GFN1-xTB (tight binding) run on NbPtS3Se (Pm) (remark: doubtful: it relaxed to a cell whose proportions differ from the given one's by over 8%) finished: volume = 17 Å³ per atom
GGA-PBEsol run on Ca2Al7Ga (C222) finished: density of states within about 0.4 eV of the Fermi level = 0.339 states/eV per atom, highest zone-centre vibration of the computed cell = 403.1 cm⁻¹
r²SCAN run on Zr4ZnGaC2 (11-20) (P-6m2), 4.9 Å thick film finished: density of states within about 0.2 eV of the Fermi level = 0.837 states/eV per atom
GFN1-xTB (tight binding) run on 2H-NbS2, Ru(Nb), 1/8 substitution (remark: doubtful: it relaxed to a cell whose proportions differ from the given one's by over 8%) finished: density of states within about 0.4 eV of the Fermi level = 0.774 states/eV per atom